Calculated properties

compound  symmetry  system  method  result
SnNS3  R-3  -3.6% uniaxial strain along [11-20], other dimensions held  r²SCAN+rVV10  density of states within about 0.2 eV of the Fermi level 0.205 states/eV per atom; energy relative to the unstrained cell 5.774 meV/atom; uniaxial stress, positive in tension -2.527 GPa
WAg2Ni2  #12  -  GGA-PBEsol  density of states within about 0.2 eV of the Fermi level 0.359 states/eV per atom